compound & space group & method & frequency of the lowest Γ-point optical mode (negative values denote imaginary frequencies) [cm^-1] \\
\hline
Zr2Ni2Ag & P4/mbm & GGA-PBEsol & 93.07 \\